Computed values

clean (110) facet of Mo, reaction MoCl5 → MoCl4* + Cl* at a full inhibitor layer of butanal (bound by butanal → C4H7O* + ½ H2; 5.9 per nm²), less one molecule per cell,, 1.54 nm² cell / optB88-vdW//r2SCAN+rVV10 (remark: not checked against measurements; other bonds change too; the inhibitors move aside, over an unknown barrier) / energy of the adsorbed products relative to the separated reactants -2.21 eV
reaction Rh(acac)(cod)* → Rh(cyclo[CH2CH2CHCHCH2CHCHCH])(acac)* + H* on Rh(111) precovered with 3.8 NH per nm², 1.57 nm² cell, acac: acetylacetonate, cod: 1,5-cyclooctadiene / RPBE//rev-vdW-DF2 (remark: the reactant is unbound in this method, so this means little) / activation energy (Ea) relative to the adsorbed reactant state 1.33 eV
orthorhombic Hf0.5Zr0.5O2(100) film on an amorphous SiO2 substrate, interstitial H (charge +1; 1.4 Å into the amorphous SiO2 from the interface; nearest its centre are H at 0.0 Å, O at 1.0 Å and O at 2.1 Å) in a stack / PBEsol on HSE06 geometries (remark: atoms' shifts narrowly missed their lab check; one small model of the interface; the alloy is an ordered stand-in) / defect-induced initial-state ΔEB(O 1s) for one atom at a distance of 1.0 Å from the defect center 2.36 eV / defect-induced initial-state ΔEB(O 1s) for one atom at a distance of 2.1 Å from the defect center 0.74 eV / defect-induced initial-state ΔEB(Si 2p) for one atom at a distance of 2.3 Å from the defect center 1.05 eV / defect-induced initial-state ΔEB(O 1s) for one atom at a distance of 2.6 Å from the defect center 0.46 eV / defect-induced initial-state ΔEB(O 1s) for one atom at a distance of 2.7 Å from the defect center 0.37 eV / defect-induced initial-state ΔEB(O 1s) for one atom at a distance of 2.9 Å from the defect center 0.26 eV
aqueous cleavage of the Si-O bond of SiF2-O in the ring SiF2O(SiH2O)2 (a cluster model of strained SiO2) by acid hydrolysis with H3O⁺, 3 further explicit waters, etchant at 1 mol/L, associative path / ωB97M-V/SMD//B3LYP-D4 (remark: this method missed its lab check; probably too high, as the hydronium must stay beside the bond) / ΔEel(separated reactants → reactant complex) -27.4 kJ/mol / Eel(TS1, Si-O formation) − Eel(separated reactants) -2.8 kJ/mol / ΔEel (separated reactants → INT1 adduct) -5.0 kJ/mol / electronic energy ΔE of the second TS (transfer of 2 H) measured from the separated reactants 29.5 kJ/mol / electronic energy of the adduct intermediate IM2 with respect to the separated reactants -0.2 kJ/mol / electronic energy of the third transition state (Si–O bond breaking with hydrogen transfer) with respect to the isolated reactants 0.2 kJ/mol
gas-phase ion-pair formation e⁻ + Co(MeCp)(CO) → Co(MeCp)⁻ + CO⁺ + e⁻ / ωB97M-V//ωB97X-D3(BJ) (remark: not checked against measurements) / Eth (thermochemical, 0 K) 15.39 eV
single N2 molecule in an interstitial position in amorphous 3:1 In-Ga oxide, at a site beside a void where it rests at charge 0 as an N2 molecule, with N bonded to no metal, and N bonded to In at 2.51 Å, Fermi level at the conduction band minimum, against N2 gas / HSE06 (relaxed in HSE06) (remark: a learned potential made the glass; not checked against measurements; without dispersion; one site in one model) / defect formation energy, q = 0 1.42 eV
reaction Ti(N(CH3)2)3(NH2)(Cp)* → Ti(N(CH3)2)3Cp(NH)* + H* on N/Ti-terminated TiN(100) / RPBE//rev-vdW-DF2 / activation energy (Ea) relative to the adsorbed reactant state 1.24 eV
amorphous SiO2 with 4.1 OH per nm², band of the Si-O stretch of OH bonded to Si (mixed with the motion of the slab's own bonds; the lower in wavenumber of 2 such; one mode per cell) at the reacting site before the step O-H* + O-SiH3* → (O)2SiH2* + H2 (earlier: SiH3(NiPr2) binds at O-H and loses NiPr2 as HNiPr2), 1.5 nm² cell / DFT-PBEsol (remark: such values missed their lab check in r2SCAN+rVV10; one small patch, and a learned potential made the glass) / vibrational frequency in the harmonic approximation 908 cm-1
5-layer stack of MoS2 in AbA CaC AcA BaB AbA stacking, sites lettered from the bottom, anions in capitals / rev-vdW-DF2 (remark: not checked against measurements) / average electrostatic potential at the atoms of layer 2 relative to those of layer 1 (layers numbered from the bottom) 70.0 mV / average electrostatic potential at the atoms of layer 3 relative to those of layer 2 (layers numbered from the bottom) 1.3 mV / average electrostatic potential at the atoms of layer 4 relative to those of layer 3 (layers numbered from the bottom) 61.7 mV / average electrostatic potential at the atoms of layer 5 relative to those of layer 4 (layers numbered from the bottom) -9.0 mV
a-In–Ga–Zn–O with cation ratio In:Ga:Zn = 2:1:2, O atom (bonded to 2 In and 2 Zn; 3.04 Å from the defect) at an O vacancy (charge +2; the missing O was bonded to 2 In and 1 Zn; nearest metals In at 2.3 Å, In at 2.4 Å, Zn at 2.8 Å, In at 2.8 Å and In at 3.1 Å) / LAK on r2SCAN geometries (remark: such values missed their lab check; a learned potential made the glass) / ¹⁷O quadrupolar coupling constant C_Q 1.20 MHz
NH2/NH-terminated amorphous Si3N4 (4.3 NH2/nm², 4.3 NH/nm²), reaction N-H* + HfCl4 → N-HfCl3* + HCl at a full inhibitor layer of butanal (bound by butanal → C4H8O*; 0.9 per nm²), 1.16 nm² cell, gas at 10 Pa / transition-state theory on optB88-vdW//r2SCAN+rVV10 (remark: not checked against measurements; from a constrained structure, not a true saddle; its edge-sharing tetrahedra may be unusually reactive; one patch of a glass that a learned potential made; the slab has a lower form; with estimated vibrations) / log10 of the site-normalised net rate (s⁻¹) at 150 °C, parallel reactions not considered 3.6 / log10 of the site-normalised net rate (s⁻¹) at 250 °C, parallel reactions not considered 4.1 / log10 of the site-normalised net rate (s⁻¹) at 350 °C, parallel reactions not considered 4.1
InGaZnO4 (amorphous, low density, 5.24 g/cm³), O atom (bonded to 2 In, 1 Ga and 1 Zn at 1.93 to 2.26 Å), defect-free, quenched sample 5 / LAK on r2SCAN geometries (remark: such values missed their lab check; a learned potential made the glass) / ¹⁷O quadrupolar coupling constant C_Q 2.32 MHz
t-phase HfO2 (space group P42/nmc) with 6.25 cation% Sn, clamped to the polar phase's (111) plane at -2% biaxial strain, in its own lowest orientation, one quasi-random Hf30Sn2O64 cell / DFT-PBEsol (remark: the same calculation in r2SCAN+rVV10 missed its lab check; the tetragonal cell is distorted, and is tetragonal only on average) / orientationally averaged static dielectric constant, clamped cell 23.4 / static εzz at fixed strain, z along the film normal and the fourfold axis at about 55° to z 17.9 / ε_min^S (static, smallest principal value) 16.5 / intermediate principal component of the static permittivity tensor (clamped) 21.7 / largest principal static εr at constant strain 32.0
H/Si0.5Ge0.5(100)-(2×1) (two H per dimer, one on each atom), reaction Si-H* + AsH3 → Si-AsH2* + H2, 1.22 nm² cell / optB88-vdW//r2SCAN+rVV10 (remark: r2SCAN+rVV10 missed its lab check on barriers; one random arrangement of the alloy) / reaction barrier from the adsorbed state 1.95 eV / apparent barrier (transition state vs. separated reactants) 1.68 eV
free-standing (011) slab of nonpolar orthorhombic (Pbcn) Hf0.5Zr0.5O2 with 12 cation layers, indexed on a 4.9 × 5.7 × 5.2 Å cell, Hf and Zr in alternate planes, bare / r2SCAN+rVV10 (remark: not checked against measurements) / bond length averaged over cation layer 7 counting inward from the surface with the higher vacuum level E_vac 2.090 Å / bond length averaged over cation layer 8 counting inward from the surface with the higher vacuum level E_vac 2.086 Å / bond length averaged over cation layer 9 counting inward from the surface with the higher vacuum level E_vac 2.087 Å / bond length averaged over cation layer 10 counting inward from the surface with the higher vacuum level E_vac 2.095 Å / bond length averaged over cation layer 11 counting inward from the surface with the higher vacuum level E_vac 2.070 Å / bond length averaged over cation layer 12 counting inward from the surface with the higher vacuum level E_vac 2.023 Å
Si(111), with one OH on each top Si atom, recoil ejection of Si(OH) from the surface, kick along the outward normal to the group Si(OH) as a whole, which has 3 Si-Si bonds to the surface and whose Si lies 2.15 Å below the highest atom, 1.15 nm² cell at 0 K, one trajectory after a recoil of 7.871 eV / r2SCAN molecular dynamics / ΔE_pot(t = 113.8 fs) 6.68 eV